Computed values

crystal, space group, system, method, remark, result
rutile GeO2, P42/mnm, "Au(Ge) defect, charge 0, spin 1/2, about C2h symmetry, nucleus: O with 3 Ge at 1.87 to 1.90 Å, 4.47 Å from the atom with the most spin, mean of 4 alike", PBEsol on HSE06 geometries, -, isotropic ¹⁷O hyperfine coupling a -2.23 MHz; axial ¹⁷O hyperfine coupling b (A∥ = a + 2b) -1.97 MHz; quadrupole coupling eQVzz/h of ¹⁷O 7.80 MHz; net spin on the atom (in its Voronoi cell) 0.011 electrons
HfO2 in the tetragonal P42/nmc phase with 3.12% barium and 6.25% tantalum substitution on the cation sublattice, -, "stress-free, one quasi-random Hf29Ta2BaO64 cell", DFT-PBEsol, "not checked against measurements; the tetragonal cell is distorted, and is tetragonal only on average", mean optical permittivity 5.24